Calculated properties

orthorhombic Ti$_{5}$Ir (space group Cmmm) was studied in LDA, where its DOS within ~0.2 eV of E$_{F}$ equals 1.400 states/eV per atom. Within WC, tetragonal BaIr$_{2}$BP (space group I4mm) is found to have a DOS within ~0.2 eV of E$_{F}$ of 0.250 states/eV per atom. Within rev-vdW-DF2, Ti3C2 (space group R-3m) is found to have a DOS within ~0.2 eV of E$_{F}$ of 0.519 states/eV per atom. Within HSE06, Ti6PdSn2 (space group P-62m) is found to have a DOS within ~0.2 eV of E$_{F}$ of 0.634 states/eV per atom. KLiHgF6 (space group P312) was studied in HSEsol, where its DOS within ~0.2 eV of E$_{F}$ equals 0.914 states/eV per atom. Within LDA, rhombohedral CuSnAsSe (space group R3m) is found to have a DOS within ~0.2 eV of E$_{F}$ of 0.104 states/eV per atom. monoclinic Sr$_{2}$MgAlIn$_{2}$ (space group Cm) (uniaxial [010] strain of +0.75%) was studied in PBEsol+D3(BJ), where its DOS within ~0.2 eV of E$_{F}$ equals 0.436 states/eV per atom. Within PBEsol, CrAl (space group Pm-3m) (remark: not the ground state) is found to have a DOS within ~0.2 eV of E$_{F}$ of 0.538 states/eV per atom, an average v$_{F}$ of 3.685 10⁵ m/s, a spin polarisation in the vicinity of the Fermi level of -20.21 % and a largest local spin magnetic moment μ$_{spin}$ of 2.470 μ_B. Within HSE06, orthorhombic CaMgLa$_{2}$ (space group Pmm2) is found to have a DOS within ~0.2 eV of E$_{F}$ of 1.137 states/eV per atom and an average v$_{F}$ of 3.131 10⁵ m/s. monoclinic Ta$_{6}$O (space group C2/m) (-2.4% isotropic strain within the (001) plane) was studied in r²SCAN, where its DOS within ~0.2 eV of E$_{F}$ equals 0.478 states/eV per atom, its elastic strain energy equals 20.87 meV atom⁻¹ and its mean biaxial stress (tension positive) equals -9.020 GPa. Within HSE06, orthorhombic WSi$_{3}$C$_{4}$ (space group Amm2) (-1.5% isotropic strain within the (001) plane) is found to have a DOS within ~0.2 eV of E$_{F}$ of 0.126 states/eV per atom, an elastic strain energy of 6.029 meV atom⁻¹ and a mean biaxial stress (tension positive) of -5.984 GPa. hexagonal Ru$_{6}$GeSi$_{2}$ (space group P$\bar{6}$2m) was studied in HISS, where its DOS within ~0.2 eV of E$_{F}$ equals 0.190 states/eV per atom. cubic Hf$_{2}$RuCu (space group Fm$\bar{3}$m) was studied in r²SCAN+rVV10, where its DOS within ~0.2 eV of E$_{F}$ equals 0.672 states/eV per atom and its average v$_{F}$ equals 3.829 10⁵ m/s. Within r²SCAN+D3(BJ), Ag5Sn (space group P-62m) (-1% biaxial strain in the (0001) plane) is found to have a DOS within ~0.2 eV of E$_{F}$ of 0.294 states/eV per atom, an elastic strain energy of 2.141 meV atom⁻¹ and a mean biaxial stress (tension positive) of -2.051 GPa. Within LDA, Pd2AuZn3 (space group P4/mmm) is found to have a DOS within ~0.2 eV of E$_{F}$ of 0.259 states/eV per atom. Sr2AuSb (space group P4/mmm) was studied in r²SCAN, where its DOS within ~0.2 eV of E$_{F}$ equals 0.285 states/eV per atom, its average v$_{F}$ equals 6.566 10⁵ m/s and its total energy with respect to the Fm$\bar{3}$m structure equals 91.17 meV atom⁻¹. tetragonal SrRh$_{4}$P$_{3}$ (space group P4/mmm) was studied in HSE06, where its DOS within ~0.2 eV of E$_{F}$ equals 0.254 states/eV per atom. Within PBEsol, orthorhombic Ta$_{3}$NbRh$_{4}$In$_{2}$ (space group Amm2) (-0.8% isotropic strain within the (010) plane) is found to have a DOS within ~0.2 eV of E$_{F}$ of 0.839 states/eV per atom, an elastic strain energy of 1.812 meV atom⁻¹ and a mean biaxial stress (tension positive) of -2.118 GPa. orthorhombic HfMo$_{2}$Si$_{6}$ (space group C222) was studied in MS1 (remark: doubtful: the average over energy may be far from the value at the Fermi level itself, and can even change the other way), where its DOS within ~0.2 eV of E$_{F}$ equals 0.246 states/eV per atom. cubic V$_{3}$CuN (space group Pm$\bar{3}$m) (lattice parameters set to Co$_{3}$CuN values) was studied in LDA, where its DOS within ~0.2 eV of E$_{F}$ equals 0.889 states/eV per atom. Within LDA, orthorhombic MoP (space group Pnma) is found to have a DOS within ~0.2 eV of E$_{F}$ of 0.514 states/eV per atom. Within AM05, Mg3Cu3Ge (space group R-3m) is found to have a DOS within ~0.2 eV of E$_{F}$ of 0.327 states/eV per atom. Within optB86b-vdW, cubic IrCo$_{7}$ (space group Fm$\bar{3}$m) (lattice parameters set to IrRh$_{7}$ values) is found to have a DOS within ~0.2 eV of E$_{F}$ of 1.464 states/eV per atom, a spin polarisation in the vicinity of the Fermi level of -74.09 % and a largest local spin magnetic moment μ$_{spin}$ of 1.905 μ_B. Within r²SCAN, rhombohedral CuGeSbTe (space group R3m) (lattice parameters set to CuGeAsTe values) is found to have a DOS within ~0.2 eV of E$_{F}$ of 0.145 states/eV per atom.